First-principles data

## Zr2N2Se (P63/mmc), Dy on Zr's site, in the growth that favours it most
r2SCAN with HSE06 band edges results
formation energy with Fermi level at valence band top (charge 0): 1.22 eV
formation energy with Fermi level at valence band top (charge -1): 1.24 eV

## LaAs2P3 (P21/m), Ge on P's site, site 4f at 0.38 0.59 0.02, in the growth that favours it most
r2SCAN with HSE06 band edges results
formation energy with Fermi level at valence band top (charge 0): 0.22 eV
formation energy with Fermi level at valence band top (charge -1): 0.24 eV